DFT results

Formula	Space group	System	Theory	Result
Bi₅As₄Te	Immm	pressure: 2 GPa	DFT-r2SCAN	largest Te–ligand distance in the first coordination shell 3.249 Å; relative volume variation -3.074 %
CdHg3Te4	Pmn21	-	DFT-r2SCAN	largest Te–ligand distance in the first coordination shell 2.853 Å
Mo3WTe8	Imm2	-	r2SCAN+rVV10	largest Te–ligand distance in the first coordination shell 2.726 Å
Sr₄SeTe₃	Cmmm	uniaxial strain ε = +2.4% along [100]	DFT-HSE06	largest Te–ligand distance in the first coordination shell 3.388 Å; ⟨ε_⊥⟩ -0.630 %
MgHg₂Zn₃Te₆	Pmm2	pressure: 2 GPa	DFT-HSE06	largest Te–ligand distance in the first coordination shell 2.788 Å; relative volume variation -4.119 %
Be₂Zn₂STe₃	Pmm2	pressure: 0.5 GPa	DFT-HSE06	largest Te–ligand distance in the first coordination shell 2.602 Å; relative volume variation -1.019 %
Cs₂PbTe₂	Ibam	+1.2% equibiaxial strain in (001)	DFT-HSE06	largest Te–ligand distance in the first coordination shell 3.159 Å; out-of-plane strain normal to (001) -0.815 %
SnSeTe	C2/m	+0.5% equibiaxial strain in (100)	DFT-PBEsol	largest Te–ligand distance in the first coordination shell 3.259 Å; out-of-plane strain normal to (100) -0.730 %